Simulation summary

| formula | space group | theory | minimum optical phonon frequency ω_min at the Γ point (imaginary modes negative) [1/cm] |
|---|---|---|---|
| Ta2NiMo6 | C2/m | PET-OMat-S (machine-learned potential) | 114.0 |
| Fe14AlSn | Cmmm | PBEsol | 85.46 |
| NbCr3Al2C2 | P3m1 | HSE06 | 103.1 |
| Ta4Cr3 | I4/mmm | PET-OMat-S (machine-learned potential) | 49.06 |